Calculated properties

At the r2SCAN meta-GGA level, an isolated sheet of Pt3SeS5 (remark: doubtful: it includes the strain energy of another functional's geometry) shows a formation energy from the elements of -0.44 eV/atom.

According to DFT-LDA, SnSiGe2 (C2/m) (remark: doubtful: it includes the strain energy of another functional's geometry) has a formation energy from the elements of 0.07 eV/atom.

At the PET-OMat-S (machine-learned potential) level, Fe4CoPt2Ni (Amm2, #38) shows a formation energy from the elements of -0.13 eV/atom.

According to MACE-MPA-0 (machine-learned potential), In3AlP4 (Pmm2, #25) has a formation energy from the elements of -0.32 eV/atom.

At the DFT-LDA level, TiO2(B) (C2/m, #12) shows a formation energy from the elements of -3.43 eV/atom. When TiO2 (phase not stated) is measured, the formation enthalpy is -944 kJ/mol (298 K).

According to MACE-MPA-0 (machine-learned potential), Sc3In2Ga3 (P-6m2) has a formation energy from the elements of -0.31 eV/atom.

According to PET-OMat-S (machine-learned potential), Zr2Co2In (P4/mbm, #127) has a formation energy from the elements of -0.37 eV/atom.

At the r²SCAN+D3(BJ) level, ScInN2 (C2/m) shows a formation energy from the elements of -1.10 eV/atom.

According to DFT (PBEsol), Ti5Te2Se2 (C2/m, #12) has a formation energy from the elements of -0.95 eV/atom.

According to r2SCAN meta-GGA, Cs2Y2Hg2SeS5 (Amm2) has a formation energy from the elements of -1.51 eV/atom.

At the DFT (PBEsol) level, Ba4SiGe3O12 (P1, #1) shows a formation energy from the elements of -2.51 eV/atom.

According to MS2, PdPtSTe (R3m, #160) (remark: doubtful: it includes the strain energy of another functional's geometry) has a formation energy from the elements of -0.22 eV/atom.